Simulation summary

r2SCAN-L run on cubic iron iridium nitride Fe₃IrN (space group Pm3̄m, no. 221) finished: DOS near EF (about ±0.2 eV) = 0.929 states/eV per atom, spin polarisation of the electronic states near the Fermi level = -33.92 %, max. atomic spin moment ms = 2.607 Bohr magnetons
MS-B86bl run on cubic intermetallic PdNi₄Ag (space group F4̄3m, no. 216), at the lattice parameters of PdCu₄Ag finished: DOS near EF (about ±0.2 eV) = 0.800 states/eV per atom, spin polarisation of the electronic states near the Fermi level = -55.39 %, max. atomic spin moment ms = 0.646 Bohr magnetons
r²SCAN run on HfFe2Al (space group Fm-3m), +2% uniaxial strain along [110] finished: DOS near EF (about ±0.2 eV) = 0.980 states/eV per atom, mean carrier speed at the Fermi energy = 2.386 10⁵ m/s, spin polarisation of the electronic states near the Fermi level = -46.56 %, max. atomic spin moment ms = 2.336 Bohr magnetons, E(ε) − E(0) = -2.863 meV per atom, longitudinal stress in uniaxial tension (+) or compression (−) = -0.112 GPa
PBEsol run on Sr4CoAg3 (space group R-3m) (remark: not the ground state) finished: DOS near EF (about ±0.2 eV) = 1.034 states/eV per atom, spin polarisation of the electronic states near the Fermi level = -41.32 %, G_Hill = 16.76 GPa, E_VRH = 42.90 GPa, elastic modulus C11 = 55.04 GPa, elastic modulus C12 = 22.54 GPa
PBEsol+SOC run on cubic intermetallic CrMn₂Pd (space group Fm3̄m, no. 225) (remark: doubtful) finished: DOS near EF (about ±0.2 eV) = 1.140 states/eV per atom, max. atomic spin moment ms = 3.221 Bohr magnetons, maximum absolute m_orb over all atomic sites = 0.025 Bohr magnetons
LDA run on tetragonal Al3 As1 N2 (space group I4̄m2, no. 119), under biaxial strain of -1.5% in the (001) plane finished: DOS near EF (about ±0.2 eV) = 0.125 states/eV per atom
PBEsol+SOC run on cubic intermetallic HfMnPtRh (space group F4̄3m, no. 216) finished: DOS near EF (about ±0.2 eV) = 0.791 states/eV per atom, max. atomic spin moment ms = 3.838 Bohr magnetons, maximum absolute m_orb over all atomic sites = 0.028 Bohr magnetons
mBEEF run on tetragonal scandium aluminum indium silicide Sc₄AlInSi₄ (space group P4/m, no. 83), shear strain of +6.75% between the [110] and [001] directions finished: DOS near EF (about ±0.2 eV) = 0.333 states/eV per atom, E(ε) − E(0) = 23.02 meV per atom, shear stress σs = 6.092 GPa
vdW-DF3-opt2 run on trigonal As1 S2 (space group P3̄m1, no. 164) finished: DOS near EF (about ±0.2 eV) = 0.476 states/eV per atom, mean carrier speed at the Fermi energy = 4.739 10⁵ m/s, ΔE relative to P21 = 108.8 meV per atom
TM run on PtInSi (space group P4/nmm), +1.5% uniaxial strain along [110] finished: DOS near EF (about ±0.2 eV) = 0.322 states/eV per atom
LDA run on 2H-niobium disulfide, -0.75% strain applied along the [11̄00] axis finished: DOS near EF (about ±0.2 eV) = 0.852 states/eV per atom, E(ε) − E(0) = 0.456 meV per atom, longitudinal stress in uniaxial tension (+) or compression (−) = -1.327 GPa
HSE06 run on tetragonal intermetallic Ru₂PtAl₃ (space group P4/mmm, no. 123) finished: DOS near EF (about ±0.2 eV) = 0.192 states/eV per atom
LDA run on rhombohedral intermetallic Ti₂VMo₂ (space group R3̄m, no. 166), under an applied pressure of 6 GPa finished: DOS near EF (about ±0.2 eV) = 1.253 states/eV per atom
r²SCAN run on rhombohedral ruthenium hafnium vanadium nitride Ru₂HfVN₄ (space group R3m, no. 160) finished: DOS near EF (about ±0.2 eV) = 0.317 states/eV per atom, spin polarisation of the electronic states near the Fermi level = 99.87 %, max. atomic spin moment ms = 1.381 Bohr magnetons
vdW-DF2 run on monoclinic intermetallic Co₂Rh₃Pt₂ (space group C2/m, no. 12) finished: DOS near EF (about ±0.2 eV) = 1.311 states/eV per atom, spin polarisation of the electronic states near the Fermi level = -13.14 %, max. atomic spin moment ms = 1.877 Bohr magnetons
PBEsol run on tetragonal As1 Cu1 Ni1 O1 (space group P4/nmm, no. 129) (remark: doubtful) finished: DOS near EF (about ±0.2 eV) = 0.641 states/eV per atom
LDA run on orthorhombic chrome carbide (space group Cmcm, no. 63), -1.2% strain applied along the [010] axis finished: DOS near EF (about ±0.2 eV) = 0.737 states/eV per atom
LDA run on Ni2In (space group Fd-3m) finished: DOS near EF (about ±0.2 eV) = 1.318 states/eV per atom
MS0 run on monoclinic intermetallic V₇Mo₂ (space group C2/m, no. 12), under an applied pressure of 2 GPa finished: DOS near EF (about ±0.2 eV) = 1.365 states/eV per atom
AM05 run on AgCu3Bi3 (space group I4mm) finished: DOS near EF (about ±0.2 eV) = 0.412 states/eV per atom
LDA run on Ni5Ag3 (space group Fmmm) finished: DOS near EF (about ±0.2 eV) = 1.517 states/eV per atom, spin polarisation of the electronic states near the Fermi level = -66.87 %, max. atomic spin moment ms = 0.490 Bohr magnetons
HSE06 run on cubic intermetallic MnNi₇ (space group Im3̄m, no. 229), at the lattice parameters of MnFe₇ finished: DOS near EF (about ±0.2 eV) = 0.336 states/eV per atom, spin polarisation of the electronic states near the Fermi level = -33.97 %, max. atomic spin moment ms = 4.259 Bohr magnetons
optB88-vdW run on hexagonal lanthanum gallium aluminum antimonide La₂GaAl₂Sb (space group P6̄m2, no. 187) finished: DOS near EF (about ±0.2 eV) = 0.256 states/eV per atom
PBEsol run on tetragonal intermetallic VPt (space group P4/nmm, no. 129), at the lattice parameters of VNi finished: DOS near EF (about ±0.2 eV) = 0.723 states/eV per atom, mean carrier speed at the Fermi energy = 3.660 10⁵ m/s
optB86b-vdW run on tetragonal intermetallic Zr₄MnCu (space group P4/mmm, no. 123) finished: DOS near EF (about ±0.2 eV) = 1.082 states/eV per atom
PBEsol run on cubic scandium nickel boride Sc₂Ni₆B (space group Fm3̄m, no. 225), +0.8% strain applied along the [110] axis finished: DOS near EF (about ±0.2 eV) = 0.671 states/eV per atom, E(ε) − E(0) = -0.382 meV per atom, longitudinal stress in uniaxial tension (+) or compression (−) = -0.425 GPa
TASK run on VNi7Ge2 (space group I4/mmm) finished: DOS near EF (about ±0.2 eV) = 0.411 states/eV per atom
r2SCAN+D3(BJ) run on monoclinic platinum niobium selenide PtNb₂Se₆ (space group C2/m, no. 12), under biaxial strain of +0.8% in the (010) plane finished: DOS near EF (about ±0.2 eV) = 0.174 states/eV per atom, E(ε) − E(0) = 0.809 meV per atom, ⟨σ∥⟩ (tension positive) = 0.859 GPa
PBEsol run on tetragonal intermetallic Nb₅Mn (space group P4/mmm, no. 123), -1% strain applied along the [100] axis finished: DOS near EF (about ±0.2 eV) = 0.918 states/eV per atom, E(ε) − E(0) = 0.982 meV per atom, longitudinal stress in uniaxial tension (+) or compression (−) = -1.894 GPa
r2SCAN-L run on HfVMo2N4 (space group P3m1), +1% biaxial strain in the (0001) plane, other dimensions held (remark: doubtful: the average over energy may be far from the value at the Fermi level itself, and can even change the other way) finished: DOS near EF (about ±0.2 eV) = 0.478 states/eV per atom
OFR2 run on Pb2Pd3O5 (space group Cmmm), at 15 GPa (remark: doubtful) finished: DOS near EF (about ±0.2 eV) = 0.534 states/eV per atom
r2SCAN+SOC run on MoN (space group P63/mmc), +4.5% shear strain between [0001] and [11-20] finished: DOS near EF (about ±0.2 eV) = 0.368 states/eV per atom, E(ε) − E(0) = 14.58 meV per atom, shear stress σs = 10.40 GPa